DFT results

oxygen interstitial (O_i) in the vicinity of the SiO$_{2}$–4H-SiC(11$\bar{2}$0) interface, 1.7 Å into the 4H-SiC from interface 2, bonded to 3 Si at charge +2, bonded to 1 C + 1 Si at charge -2 | HSE06 hybrid DFT (remark: one site in one model; includes a wider rearrangement of the stack; the defect moves or rebonds away from this site; this method missed its lab check) | U_eff (q = 0) 2.98 eV
Cl on O's site in amorphous In-Ga-Zn oxide (In:Ga:Zn = 3:2:1), charge +1, as a chloride ion, with Cl bonded to Ga at 2.29 Å, Ga at 2.41 Å, In at 2.93 Å | r2SCAN meta-GGA (remark: a learned potential made the glass) | ω$_{max}$ of the defect (harmonic, host fixed) 272 cm⁻¹ | q$_{Bader}$ of that Cl -0.63 e
F_O in amorphous In-Ga-Zn-O (In:Ga:Zn = 3:1:2), charge state +1, fluoride ion, bond lengths F–Ga 2.00 Å, F–Zn 2.00 and 2.10 Å | r2SCAN meta-GGA (remark: a learned potential made the glass) | ω$_{max}$ of the defect (harmonic, host fixed) 360 cm⁻¹ | q$_{Bader}$ of that F -0.79 e
perovskite (BaZrO$_{3}$)_8 cell with Al occupying 1 and Ta occupying 1 of the Zr positions, lowest arrangement found, stress-free, space group Pm-3m | r²SCAN+rVV10 (remark: not checked against measurements) | effective coordination number (ECN) of zirconium 6 | max. Zr displacement from ideal site 0.00 Å | average Al bond length 2.006 Å | shortest bond distance involving aluminum 2.006 Å | effective coordination number (ECN) of aluminum 6 | max. Al displacement from ideal site 0.00 Å
rutile SnO$_{2}$, Pd replacing Sn, most stable configuration of each charge state | HSE06 hybrid DFT (remark: not checked against measurements) | relaxation volume at charge -1, Fermi level at the top of the valence band 0.0 Å^3 | relaxation volume ΔV$_{rel}$ of the -1 charge state, Fermi energy at the conduction band edge -8.8 Å^3
gaseous Hf(OMe)4(PMe3), name: tetramethoxo(trimethylphosphine)hafnium | ωB97M-V without VV10//ωB97X-D3(BJ) (remark: not checked against measurements) | mean static electronic polarisability 26.2 Å^3
*CF$_{2}$ → *CF + *F over Mo(110) | rev-vdW-DF2 (remark: not checked against measurements) | ΔE of reaction with adsorbates at infinite separation -2.37 eV
amorphous 2:1:3 indium-gallium-zinc oxide, In atom (bonded to 5 O; 3.96 Å from the defect) at an O vacancy holding one H (charge +1; as H on metal; the missing O was bonded to 2 In, 1 Ga and 1 Zn; nearest metals Ga at 1.7 Å, In at 2.2 Å, In at 2.5 Å, Zn at 2.5 Å and Ga at 3.2 Å) | r2SCAN meta-GGA (remark: not checked against measurements; a learned potential made the glass; without the cell's charged background, about 0.2 eV higher per unit of positive charge; with the core hole its sign may differ) | initial-state In 1s core-level shift (CLS) from the mean In binding energy in the defect-free film 0.14 eV | initial-state chemical shift of the In 1s XPS binding energy from the same atom's defect-free value 0.10 eV
V_O defect in the interface region of a-La$_{2}$O$_{3}$ on a-HfO$_{2}$, d = 4.9 Å from interface 1 into a-La$_{2}$O$_{3}$, local coordination 4 × La | HSE06 hybrid DFT (remark: one site in one model; the glass itself may hold the carrier; this method missed its lab check) | ε(-1/-2) − E$_{VBM}$, a-HfO$_{2}$ 5.28 eV | E$_{c}$ − E(-1/-2), amorphous HfO$_{2}$ 0.28 eV
(100)-oriented Si$_{0.5}$Ge$_{0.5}$ with a 2×1 surface whose dimer atoms each carry one F, etch step F2(g) → F (on a further Si) + F (on the site's neighbour Ge and a further Ge), with the surface's Ge-Ge parted (the first reaction of F2 near the Si-Ge back bond of (*Ge)2(*GeF)SiF), at a site with one Si that starts bonded to F at 1.59, Ge at 2.38, Ge at 2.39 and Ge at 2.46 Å, 1.22 nm² cell | rev-vdW-DF2//r²SCAN+rVV10 (remark: not checked against measurements; one random arrangement of the alloy) | reactant adsorption energy (negative if bound) -0.16 eV | ΔE (separated reactants → product) -5.15 eV
zinc-blende GaP (F$\bar{4}$3m, #216), H-O pair (H$_{i}$–O$_{P}$), charge +1, spin 1/2, about Cs symmetry, nucleus: O with 1 H at 0.99 Å and 2 Ga at 2.03 to 2.04 Å, part of the defect, 3.17 Å from the atom with the most spin | HSE06 hybrid DFT (remark: this charge is never the stable one) | spin-up minus spin-down p occupation in the atom's PAW sphere 0.050 electrons
4H-SiC, Be replacing C, 4H polytype, charge -2, on the C site with 4 Si at 1.89 Å, atom: Be with 4 Si at 1.95 Å, part of the defect | r²SCAN ΔSCF (remark: such values missed their lab check, which had only other elements; metastable, as the same atoms form a lower defect; functionals differ on Be's initial-state shifts) | initial-state term of ΔE$_{B}$(Be 1s) (reference: Be on the Si site, defect charge -2) -3.43 eV | final-state contribution to the Be 1s core-level shift relative to Be on the Si site in charge state -2 -0.74 eV